DFT results

According to r²SCAN, the Ta-Mo compound TaMo3 [P4/nmm] has a N_5d(EF) of Ta in states/(eV·Ta atom) of 0.28 and a N_4d(EF) of Mo in states/(eV·Mo atom) of 0.29. At the r²SCAN level, the Sc-Zr-Zn compound ScZr4Zn [P4/mmm] shows a N_3d(EF) of Sc in states/(eV·Sc atom) of 0.96, a N_4d(EF) of Zr in states/(eV·Zr atom) of 0.98 and a N_3d(EF) of Zn in states/(eV·Zn atom) of 0.014. At the r²SCAN level, the Ca-Mg compound CaMg15 [P-6m2] shows a N_3d(EF) of Ca in states/(eV·Ca atom) of 1.11. According to r²SCAN, Ag6Zn3Ga2 [P-1] has a N_4d(EF) of Ag in states/(eV·Ag atom) of 0.044, a N_3d(EF) of Zn in states/(eV·Zn atom) of 0.006, a N_4s(EF) of Ga in states/(eV·Ga atom) of 0.076 and a N_4p(EF) of Ga in states/(eV·Ga atom) of 0.42.